First-principles data

We ran r2SCAN on MgAgAl (#38) and found that its formation energy per atom is -0.13 eV atom⁻¹.
When MnB$_{2}$I$_{8}$ (#12) is calculated with r2SCAN+U+rVV10, the formation energy per atom is -0.23 eV atom⁻¹.
We ran r2SCAN on FeCo$_{2}$ (#139) and found that its formation energy per atom is -0.14 eV atom⁻¹.
We ran r2SCAN on Y$_{3}$Fe$_{4}$Si$_{4}$ (#217) and found that its formation energy per atom is -0.48 eV atom⁻¹.
When monoclinic CeAg2Br8 (C2/m) is calculated with r2SCAN+rVV10, the formation energy per atom is -0.91 eV atom⁻¹.
We ran r2SCAN on K$_{5}$ClF$_{4}$ (#166) and found that its formation energy per atom is -2.76 eV atom⁻¹.
When monoclinic RbCuRuCl6 (C2) is calculated with r2SCAN+rVV10, the formation energy per atom is -1.14 eV atom⁻¹.
We ran r2SCAN on Zr$_{2}$TiNi$_{4}$P$_{4}$ (#6) and found that its formation energy per atom is -1.04 eV atom⁻¹.
When ScNi$_{2}$IrB (#123) is calculated with r2SCAN, the formation energy per atom is -0.56 eV atom⁻¹.
When BiPdSe (#216) is calculated with r2SCAN, the formation energy per atom is -0.23 eV atom⁻¹.
We ran r2SCAN on MgAl2 (Fd-3m) and found that its formation energy per atom is -0.01 eV atom⁻¹.
We ran r2SCAN on Hf$_{2}$TiAgC (#123) and found that its formation energy per atom is -0.42 eV atom⁻¹.
We ran r2SCAN+rVV10 on CsTl$_{2}$SrCl$_{5}$ (#71) and found that its formation energy per atom is -1.96 eV atom⁻¹.
When Ca$_{2}$MnRh$_{4}$P$_{3}$ (#115) is calculated with r2SCAN, the formation energy per atom is -0.97 eV atom⁻¹.
We ran r2SCAN on ScHfIn$_{6}$ (#123) and found that its formation energy per atom is -0.27 eV atom⁻¹.
We ran r2SCAN on ZnInAl (#6) and found that its formation energy per atom is 0.07 eV atom⁻¹.
We ran r2SCAN+U on NiSbBO5 (C2/c) and found that its formation energy per atom is -1.76 eV atom⁻¹.
When CuCrTiSe$_{4}$ (#74) is calculated with r2SCAN, the formation energy per atom is -0.93 eV atom⁻¹.
When LiCdZn$_{2}$F$_{8}$ (#12) is calculated with r2SCAN, the formation energy per atom is -2.42 eV atom⁻¹.
When K$_{2}$Os$_{3}$NbO$_{12}$ (#5) is calculated with r2SCAN, the formation energy per atom is -1.64 eV atom⁻¹.
When Ba$_{2}$CuAu$_{4}$Ge$_{3}$ (#115) is calculated with r2SCAN, the formation energy per atom is -0.49 eV atom⁻¹.
When MgCu$_{5}$ (#65) is calculated with r2SCAN, the formation energy per atom is -0.01 eV atom⁻¹.
When Fe$_{4}$Co$_{3}$ (#139) is calculated with r2SCAN, the formation energy per atom is -0.20 eV atom⁻¹.
When ScGaSn$_{2}$ (#123) is calculated with r2SCAN, the formation energy per atom is -0.29 eV atom⁻¹.
We ran r2SCAN on Nb$_{3}$Ge$_{2}$ (#127) and found that its formation energy per atom is -0.49 eV atom⁻¹.
When NbNiPt$_{14}$ (#123) is calculated with r2SCAN, the formation energy per atom is -0.22 eV atom⁻¹.
When FeNi$_{9}$In$_{2}$ (#123) is calculated with r2SCAN, the formation energy per atom is -0.07 eV atom⁻¹.
We ran r2SCAN+U+rVV10 on CsErMnCl6 (P312) and found that its formation energy per atom is -2.24 eV atom⁻¹.
When RaMgBiH (#156) is calculated with r2SCAN+rVV10, the formation energy per atom is -0.76 eV atom⁻¹.
When LiRuGa$_{2}$ (#225) is calculated with r2SCAN, the formation energy per atom is -0.36 eV atom⁻¹.
When triclinic RuCl2F5 (P-1) is calculated with r2SCAN+rVV10, the formation energy per atom is -1.45 eV atom⁻¹.
When ZrPt$_{2}$Cu (#123) is calculated with r2SCAN, the formation energy per atom is -0.84 eV atom⁻¹.